Computed values

According to r²SCAN+rVV10, the etch reaction MgCl2(s) + 2 CNCH3(g) → MgCl2(CNCH3)2(g) of bulk MgCl2 (R-3m) has an overall reaction energy per atom removed of 0.76 eV.
At the RPBE//r²SCAN+rVV10 level, the etch step *Zn + *OH + HF(g) → *Zn-F + H2O(g) (HF turning OH into H2O, with its F going to Zn) on amorphous InGaZnO$_4$ with an OH coverage of 6.9 nm⁻² (periodic surface cell, 1.16 nm² in area) (remark: not checked against measurements; a better way to the gas may need less; one patch of a glass that a learned potential made; the surface is metastable, as it has a lower form) shows a desorption energy of the gaseous product of 0.94 eV.
According to DFT (r2SCAN), an In atom (bonded to 6 O at 2.09 to 2.52 Å) in amorphous phase of In-Ga-Zn-O with 5:1:6 cation stoichiometry (non-defective cell, melt-quench realization 6) (remark: such values missed their lab check, which had only other elements; a learned potential made the glass) has a quadrupole coupling C_Q of ¹¹⁵In of 241 MHz and a field-gradient asymmetry η of 0.67.
At the DFT (PBEsol) level, Sr and Sn co-doped wurtzite GaN (16.7% and 16.7% of cation sites, respectively) (stress-free, single Ga$_{32}$Sr$_8$Sn$_8$N$_{48}$ special quasirandom structure, lowest-barrier path found without constraints for polarization reversal in 48 formula units) (remark: not checked against measurements) shows a switching barrier of 64.1 meV per formula unit.
At the optB88-vdW//rev-vdW-DF2 level, NH2 adsorbed on Mo(110) precovered with 1.1 PhMe per nm² (1.75 nm² cell) (remark: the same calculation in rev-vdW-DF2 missed its lab check on clean surfaces; the clean surface's cell may differ in width) shows a change in adsorption energy from the clean surface (positive if weaker) of 0.07 eV.
According to DD-r²SCAN, the C–F complex (C$_{Si}$–F$_{i}$) in quartz (SiO$_2$) (P3$_2$21, No. 154) (total magnetization (μB): 1 for q = -2, 0 for q = -3) (remark: it has rearranged away from the named sites; a lower electronic state was found; the pair isn't bound at some charges; an unsure charge correction; the carrier changes its orbital on the way; one vibration describes it poorly; such barriers missed their lab check, and real ones can be far lower) has a Marcus capture barrier (electron capture at charge -2) of 0.40 eV and a Marcus capture barrier (hole capture at charge -3) of 1.93 eV.
At the PBEsol on HSE06 geometries level, the Mn–Be complex (Mn$_{Ga}$–Be$_{i}$) in GaN (charge +2, spin 2, about Cs symmetry, nucleus: Ga with 4 N at 1.92 to 1.95 Å, 3.24 Å from the atom with the most spin, mean of 2 alike) (remark: the sign means little, as η is near 1) shows a quadrupole coupling eQVzz/h of ⁶⁹Ga of 5.90 MHz.
At the r²SCAN+rVV10 level, Sr and Ge co-doped wurtzite AlN (25% and 25% of cation sites, respectively) (cell and ions relaxed to zero stress, single Al$_{24}$Sr$_{12}$Ge$_{12}$N$_{48}$ SQS cell) shows a volume per cation site of 25.41 Å³, a c/a ratio of 1.573 and a mean internal parameter u of 0.3877.
At the optB86b-vdW on r²SCAN geometries level, Zr dissolved in trigonal W$_2$C (P-31m, No. 162) (rich limits from the elemental reference phases or the onset of spontaneous vacancy formation, neglecting secondary compound phases) (remark: the same calculation in r2SCAN missed its lab check) shows an equilibrium activation energy of diffusion by W vacancies, from its most stable site (W-rich) of 4.69 eV and an equilibrium activation energy of diffusion by W vacancies, from its most stable site (C-rich) of 4.61 eV.
According to LAK on r²SCAN geometries, a Zn atom (bonded to 4 O; 3.79 Å from the defect) at an O vacancy holding two H (charge +2; as one H on metal and a hydroxyl; the missing O was bonded to 1 Ga and 3 Zn; nearest metals Ga at 1.6 Å, Zn at 2.1 Å, Zn at 2.1 Å, Zn at 2.6 Å and In at 3.4 Å) in amorphous phase of In-Ga-Zn-O with 1:3:6 cation stoichiometry (remark: such values missed their lab check; a learned potential made the glass) has a quadrupole coupling C_Q of ⁶⁷Zn of 14.2 MHz.
At the HSE06//r²SCAN+rVV10 level, initially bare (110)-oriented rutile GeO$_2$ after a surface uptake of 2.8 × 10¹⁴ HCl/cm² (periodic surface cell, 1.07 nm² in area) (remark: sensitive to the slab's thickness) shows a shift of the vacuum level from the unmodified surface (against the potential deep in the slab) of -0.26 eV.
At the PBEsol ΔSCF on r²SCAN+rVV10 geometries level, a surface Zn atom (bonded to 3 O, and to N of the adsorbate; 0.1 Å above the adsorbate-free surface's top heavy atom; one of 2 alike) beside the adsorbed product of the step ZrCp(NMe2)3 → Zr(C5H5)(NMe2)2* + NMe2* on bare w-ZnO(10-10) (θ = 0.75 nm⁻²) (remark: its lab check passed, but had no case like this; its calibration, in a metal, may not carry over; the product may have lower forms) shows a core-level Zn 2p3/2 binding energy (from the vacuum level of the adsorbate-free surface, calibrated to one measured line) of 1025.87 eV.
According to HSE06 ΔSCF on r²SCAN+rVV10 geometries, a surface Y atom (bonded to 6 O, and to O of the adsorbate; 1.2 Å below the adsorbate-free surface's top heavy atom) beside reacted MoO2Cl2 (split into ClMoO2 (on O and Y) and Cl (on Y)) on hydroxylated bixbyite Y2O3(111), with 3.1 bridging OH per nm² (coverage 0.52 per nm²) (remark: its lab check passed, but had no case like this; other products may be lower; less sure for a transition metal in a compound) has a core-level Y 3d5/2 binding-energy shift (relative to the substrate's own line) of 0.42 eV.
At the r²SCAN-D4//ωB97X-D3(BJ) level, the gas-phase ligand exchange NbCp(CO)4 + AlCl3 → NbCl(CO)4 + AlCpCl2 (remark: not checked against measurements; one step's saddle wasn't found in DFT) shows a transition-state enthalpy at 298 K (relative to the separated reactants, singlet path, step 1 of 2) of 45.9 kJ/mol.
At the r²SCAN+rVV10 level, a shorted capacitor of wurtzite Al0.75Y0.25N (0001) between Hf(0001) electrodes (8 cation planes thick, ordered alloy with zigzag chains of the rarer cation, hcp Hf strained to fit the film, single domain, at the interface that the polarization points toward) (remark: not checked against measurements; the electrode is strained by up to 5.0%; an interface reacted) shows an areal density of contacts from the film's N to the electrode's Hf of 10.7 per nm², a shortest length of contacts from the film's N to the electrode's Hf of 2.02 Å, a mean length of contacts from the film's N to the electrode's Hf of 2.16 Å, an areal density of contacts from the film's Al to the electrode's Hf of 24.2 per nm², a shortest length of contacts from the film's Al to the electrode's Hf of 3.00 Å and a mean length of contacts from the film's Al to the electrode's Hf of 3.07 Å.
According to r²SCAN+rVV10, the etch step (*Ge)3Ge(OH) + H2O(g) → (*Ge)2Ge(OH)2 + *GeH (H2O breaking the Ge-Ge back bond) on Ge(111), with one H on each top Ge atom (1.25 nm² cell) has a zero-point correction to the activation barrier (from the adsorbed state) of -0.15 eV, a zero-point correction to the transition-state energy (relative to the separated reactants) of -0.06 eV, a zero-point correction to the adsorption energy before reaction of 0.09 eV and a zero-point correction to the reaction energy (from the separated reactants to the product) of 0.00 eV.
At the DD-PBE0 on r²SCAN geometries level, interstitial Ir in amorphous MgAl$_2$O$_4$ (q = -1, midgap Fermi level, mean over the most stable site in each supercell) (remark: not checked against measurements; a learned potential made the glass) shows a solution energy (against a free Ir atom) of -0.76 eV.
According to BEEF-vdW on rev-vdW-DF2 geometries, an ordered monolayer of the phosphonic acid C11H23O3P (R-PO(OH)2 → RPO3H* + H*, R = undec-10-enyl, H* on a surface anion) on clean (101) facet of anatase-phase TiO$_2$ (remark: this kind of calculation missed its lab check; at one density or more, protons moved, so the layer isn't quite the equation's product) has a packing density with the lowest energy per molecule (out of 2.58, 3.45 and 5.17) of 3.45 molecules/nm².
According to RPBE on r²SCAN geometries, scandium on the rhodium sublattice at the γ$_{us}$ configuration for (111) slip by 1/6[11-2] in cubic Rh (Fm-3m, No. 225) (remark: not checked against measurements) has a segregation energy (on the site near the fault that is lowest in r2SCAN, but not in this method, negative if bound) of -0.104 eV.
According to r²SCAN+rVV10 on rescaled r²SCAN geometries, the V_Al–Ar complex in cubic OsAl (Pm-3m, No. 221) (Ar coordinated by 7 Al and 4 Os, one Os displaced from its lattice site onto the Al sublattice) (remark: not checked against measurements; the small cell strains the interstitial, raising its energy; the lone vacancy reconstructs, with one Os atom moved from its own site to a site of Al) has a binding energy of interstitial Ar to the vacancy (positive if they attract, without zero-point energy) of 6.41 eV and a binding energy of interstitial Ar to the vacancy (positive if they attract, with zero-point energy from r2SCAN) of 6.42 eV.
At the r²SCAN on r²SCAN+rVV10 geometries level, a C atom (in C5H7O2; bonded to O and 2 C; one of 2 alike) of reacted acetylacetone (enol) (split into C5H7O2 (on In) and H (on O)) on fluorinated (111) face of bixbyite-structured In$_2$O$_3$ carrying 3.4 bridging fluorine atoms per square nanometer (θ = 0.56 nm⁻²) (remark: other products may be lower) shows a Bader charge of C (ground state) of 0.72 e, a Bader charge of C (with the core hole, counting its charge) of -0.37 e, an adsorbate's gain of Bader electrons with the core hole (which overstates the charge transfer) of 0.20 and a range of the initial-state C 1s shifts over the like atoms (highest less lowest) of 0.08 eV.
At the optB88-vdW//rev-vdW-DF2 level, the reaction SiHN(C(CH3)(NCH3))(CH3)* → Me-amd* + SiH* on Co/Si-terminated CoSi2(110) (Me-amd: N,N'-dimethylacetamidinate) (remark: the same calculation in rev-vdW-DF2 missed its lab check; the barrier may be too low, as DFT didn't follow the whole path; an earlier saddle may be higher) shows an activation barrier from the adsorbed reactant of 0.46 eV.
At the DFT (PBEsol) level, the band of the N-H stretch of hydrogen-bonded NH2 bonded to Hf and Si (one mode per cell) at the reacting site after the step N-H* + HfI4 → N-HfI3* + HI on β-Si$_3$N$_4$(0001) surface terminated with 6.0 NH$_2$ and 6.0 NH per nm² (computational cell 1.5 nm² in area) (remark: the product may have lower forms) shows a mean length of the stretching bonds of 1.054 Å.
According to PBEsol on HSE06 geometries, Ti on Mg's site next to interstitial H in MgO (Fm-3m) (charge 0, spin 1/2, about Cs symmetry, nucleus: Mg with 1 H at 1.84 Å and 6 O at 2.09 to 2.26 Å, 2.87 Å from the atom with the most spin, mean of 2 alike) (remark: the isotropic part lacks core polarization) has an isotropic ²⁵Mg hyperfine coupling a of -0.03 MHz and an axial ²⁵Mg hyperfine coupling b (A∥ = a + 2b) of -0.28 MHz.
According to hybrid DFT (HSE06), the F–Mg complex (FC–MgSi) in 4H-SiC (P6$_3$mc, No. 186) (4H polytype, charge 0, spin 1/2, on the hexagonal site of C and the quasi-cubic site of Si, about C1 symmetry, nucleus: Si with 4 C at 1.86 to 1.89 Å, 2.93 Å from the atom with the most spin) (remark: this charge is never the stable one; the isotropic part lacks core polarization) has a principal ²⁹Si hyperfine value (smallest in size) of -20.4 MHz, a principal ²⁹Si hyperfine value (middle in size) of -21.2 MHz and a principal ²⁹Si hyperfine value (largest in size) of -26.5 MHz.
According to LAK ΔSCF on r²SCAN geometries, a Ti atom (bonded to 2 O at 2.01 to 2.12 Å, 3 N at 2.07 to 2.16 Å and 1 Al at 2.88 Å; bonded to the added Al; in the electrode's outer plane that the polarization points towards) at Al on Zr's site (2.8 Å into the orthorhombic Hf0.5Zr0.5O2 from the electrode's outer plane that the polarization points towards) in a stack of TiN(111)/orthorhombic Hf$_{0.5}$Zr$_{0.5}$O$_2$/TiN(111) stack (remark: atoms' shifts narrowly missed their lab check; one small model of the interface; the stack's own moments are left out) has a core-level Ti 2p binding-energy shift (relative to the same atom without the defect) of 0.18 eV.
According to TASK, In on Hf's site near the interface of amorphous HfO2 on amorphous In2O3 (2.2 Å into the amorphous HfO2 from interface 1, at a site bonded to 6 O) (remark: one site in one model; a metastable level in HSE06; involves a charge at which the stack's own anions bond to each other; the same calculation in HSE06 missed its lab check) has a transition level above valence band of amorphous In2O3 (+1/0) of 0.70 eV.
According to DFT (r2SCAN), an In atom (bonded to 6 O at 2.11 to 2.39 Å) in amorphous phase of In-Ga-Zn-O with 2:3:1 cation stoichiometry (non-defective cell, melt-quench realization 8) (remark: such values missed their lab check, which had only other elements; a learned potential made the glass; the sign means little, as η is near 1) has a quadrupole coupling C_Q of ¹¹⁵In of -145 MHz and a field-gradient asymmetry η of 0.98.
According to LAK on r²SCAN geometries, InAs (F-43m) with Sn on 6.25% of the As sites (1.1×10²¹ cm⁻³) (periodic array of neutral dopants, at the undoped r2SCAN+rVV10 lattice, no spin-orbit coupling) (remark: not checked against measurements; the band is ill-defined at some k-points) has a spectral weight kept by the unfolded band (at the Fermi surface) of 59 %, a share of the band on Sn (at the Fermi surface) of 20 % and a share of the band on the replaced atom before doping (at the Fermi surface) of 4.5 %.
According to DFT (r2SCAN), ZnTe (F-43m) with 6.25% of the Zn atoms replaced by Na (1.1×10²¹ cm⁻³) (periodically repeated neutral impurity, at the pure host's r2SCAN+rVV10 lattice constants, SOC not included) (remark: not checked against measurements) has a Fermi level below the valence band edge of 0.213 eV and a Fermi level below the conduction band edge of 2.117 eV.
At the scalar-relativistic LDA level, a free pair of neutral rhenium and thallium atoms (lowest-lying state found, measured from the free-atom dissociation limit) (remark: not checked against measurements; lacks spin-orbit coupling, which matters here) shows an interaction energy (1.2 Å apart) of 139.6 eV, an interaction energy (1.3 Å apart) of 91.32 eV, an interaction energy (1.4 Å apart) of 60.23 eV, an interaction energy (1.5 Å apart) of 39.50 eV, an interaction energy (1.6 Å apart) of 25.41 eV and an interaction energy (1.8 Å apart) of 9.618 eV.
According to r²SCAN+rVV10 on r²SCAN geometries, interstitial Mo in amorphous La$_2$Si$_2$O$_7$ (charge state 0, averaged over cells) (remark: not checked against measurements; a learned potential made the glass) has a barrier to migrate 10 Å from its lowest site of 2.72 eV.